* C_Se in free-standing puckered monolayer GeSe: r2SCAN+rVV10+SOC (remark: such values missed their lab check) double acceptor level (1-/2-) above Ev 1.69 eV, double acceptor level (1-/2-) below Ec -0.12 eV, vacuum-referenced (-1/-2) charge transition level -3.28 eV
* an adatom of F on free-standing monolayer 1T-ZrS2: dielectric-dependent range-separated hybrid r2SCAN (remark: depends on the cell's size; the defect holds the carrier little better than the perfect sheet does; the same atoms are lower as another defect; such values missed their lab check) double donor level (2+/1+) above Ev -0.12 eV, double donor level (2+/1+) below Ec 2.98 eV, vacuum-referenced (+2/+1) charge transition level -7.63 eV
* monoclinic HfO2 [P21/c], Si on Hf's site next to interstitial Cu, in its lowest form at each charge: DD-r2SCAN (remark: not checked against measurements) double donor level (2+/1+) above Ev 3.18 eV, pressure coefficient of the (+2/+1) transition level relative to the valence band maximum -4 meV/GPa, pressure coefficient of EC − ε(+2/+1) 12 meV/GPa
* a vacancy of Hf in free-standing monolayer 1T-HfS2: r2SCAN+rVV10+SOC (remark: the same atoms are lower as another defect; one charge is never the lowest in HSE06 (negative U); such values missed their lab check) double donor level (2+/1+) above Ev -0.11 eV, double donor level (2+/1+) below Ec 1.67 eV, vacuum-referenced (+2/+1) charge transition level -6.75 eV
* cubic scandium sesquioxide, Zn_i: DD-RSH-CAM (remark: a lower state may be missing; the host's gap may be too wide; this method missed its lab check) transition level (2+/0) above Ev 5.60 eV, transition level (2+/0) below Ec 1.68 eV
* hafnium zirconate [Pc, no. 7], Co_Hf, overall spin moment 4 μB when the defect charge is -1, 3 μB when it is -2: HISS (remark: this method missed its lab check) double acceptor level (1-/2-) above Ev 2.23 eV, double acceptor level (1-/2-) below Ec 4.26 eV
* 2H-tungsten(IV) sulfide, Co_i: HSE06 (remark: a lower state may be missing; less sure for a partly filled d or f shell; this method missed its lab check) donor level (1+/0) above Ev 1.08 eV, donor level (1+/0) below Ec 0.51 eV, acceptor level (0/1-) above Ev 1.41 eV, acceptor level (0/1-) below Ec 0.18 eV
* 4H-carborundum, V_C, ground-state structure at each charge state q: r2SCAN (remark: not checked against measurements) double donor level (2+/1+) above Ev 1.25 eV, pressure coefficient of the (+2/+1) transition level relative to the valence band maximum -6 meV/GPa, pressure coefficient of EC − ε(+2/+1) 8 meV/GPa